silver aluminum sulfide (space group P3m1, no. 156), +1% uniaxial deformation along [11-20], cell otherwise fixed
functional: WC
energy relative to the unstrained cell: 0.742 meV/atom
uniaxial stress, positive in tension: 1.266 GPa

Ag2SnSbS4 (space group P2/m)
functional: r2SCAN+rVV10
remark: doubtful: it includes the strain energy of another functional's geometry
formation energy: -0.34 eV per atom